DFT results

crystal, space group, system, theory, remark, result
zirconium iron antimonide (ZrFeSb), P6₃mc, "(101̄0)-oriented surface, slab thickness = 11.2 Å", r²SCAN+rVV10, -, total magnetic moment per atom 0.64 μB/atom
intermetallic Sr₂Au₃Ga, Pmm2, -, r²SCAN+SOC, -, "near-Fermi-level density of states (DOS, window half-width ≈ 0.4 eV) 0.493 states/eV per atom"
Mg3Cd3Zn2O8, Amm2, "neutral O vacancy (next to 2 Mg and 4 Zn), 32-atom cell, from the pure elements", r2SCAN, doubtful: it includes the strain energy of another functional's geometry, energy of formation 5.27 eV
intermetallic Mo₂RuAl₅, P4/mmm, "neutral vacancy on the Ru sublattice, 32-atom cell, chemical potentials of the pure elements", PBEsol, -, energy of formation 0.41 eV
NaCuP₆O₁₆, C2/m, -, HSE06, -, volume per atom 12.3 Å³/atom
ordered LaCo₂Si₀.₅Ge₀.₅N, Amm2, -, MACE-MPA-0 (machine-learned potential), -, enthalpy of formation -0.74 eV/atom
intermetallic LaNiAu₂ (001), Cmcm, slab thickness = 7.5 Å, vdW-DF-C09, -, workfunction 3.92 eV
ordered Li₃As₀.₅Sb₀.₅ (112̄0), P6̄m2, slab thickness = 4.5 Å, PBEsol, -, mean nearest-neighbor separation 2.567 Å; vertical distance between the film's topmost and bottommost nuclei 2.721 Å; minimum interatomic distance 2.468 Å
ordered Sr₀.₅Ca₁.₅IrRh₃, R3m, -, r2SCAN, -, "near-Fermi-level density of states (DOS, window half-width ≈ 0.4 eV) 0.914 states/eV per atom; energy relative to the composition-weighted average of Ca₂IrRh₃ and Sr₂IrRh₃ in their R3̄m forms 3.385 meV atom⁻¹"
barium tin fluoride (Ba₄SnF₁₀), I4/m, "(101)-oriented surface, slab thickness = 10.3 Å", GAM, -, electron affinity (EA) 0.77 eV
Zr₄Nb₂C₃N₃, C2/m, "Bi on the Zr site, site fraction 1/12", vdW-DF3-opt1, -, "near-Fermi-level density of states (DOS, window half-width ≈ 0.4 eV) 0.282 states/eV per atom"
Sc₁₀Ge₄N₃, I4/mmm, -, OFR2, -, "near-Fermi-level density of states (DOS, window half-width ≈ 0.4 eV) 0.608 states/eV per atom"
Sr2UCoO6, Fm-3m, -, PBEsol, doubtful, total magnetic moment per atom 0.30 μB/atom
RhNi4, I4/mmm, "(110) surface, 5.4 Å film", r2SCAN, -, workfunction 4.89 eV
intermetallic ZrV₂Ga₄, I4/mmm, -, r2SCAN, -, c33 267.0 GPa; c44 89.43 GPa; ν_H 0.227; polycrystalline longitudinal elastic wave velocity v_l 6.113 km/s; S-wave velocity of the polycrystalline material 3.631 km/s; Θ_D (elastic) 482.8 K
ordered Hf₀.₂₅Zr₀.₅Ti₀.₂₅N (110), P4mm, slab thickness = 4.5 Å, optB88-vdW, -, "near-Fermi-level density of states (DOS, window half-width ≈ 0.2 eV) 0.517 states/eV per atom"